Computed values

## bare TiN(100), surface Ti atom (bonded to 5 N, and to C of the adsorbate; 0.1 Å below the adsorbate-free surface's top heavy atom; one of 2 alike) beside intact adsorbed CF, coverage 0.86 per nm²
PBEsol ΔSCF on r2SCAN+rVV10 geometries results
remark: its lab check passed, but had no case like this; its calibration, in a metal, may not carry over; at best metastable, as a reacted form is lower
Ti 2p3/2 core-level binding energy relative to E_F (calibrated against one experimental peak): 454.80 eV

## pristine anatase TiO₂(101), surface Ti atom (bonded to 5 O, and to S of the adsorbate; 0.8 Å below the adsorbate-free surface's top heavy atom) beside intact adsorbed BuSH, coverage 0.86 × 10¹⁴ cm⁻²
r2SCAN ΔSCF on r2SCAN+rVV10 geometries results
remark: its lab check passed, but had no case like this; its calibration, in a metal, may not carry over; less sure for a transition metal in a compound
Ti 2p3/2 binding energy (referenced to the vacuum level of the adsorbate-free surface, calibrated to one measured line): 463.25 eV

## clean C54 TiSi₂(001) surface, surface Ti atom (bonded to 8 Si, and to Cl of the adsorbate; 0.1 Å above the adsorbate-free surface's top heavy atom; one of 2 alike) beside reacted MoCl5 (split into Cl3Mo (on Si and Ti) and 2 × Cl (on Ti)), coverage 0.64 × 10¹⁴ cm⁻²
RPBE ΔSCF on r2SCAN+rVV10 geometries results
remark: its lab check passed, but had no case like this; the thin slab distorts; the surface is metastable, as it has a lower form; may be in another magnetic state; its calibration, in a metal, may not carry over; other products may be lower
Ti 2p3/2 core-level binding energy relative to E_F (calibrated against one experimental peak): 454.13 eV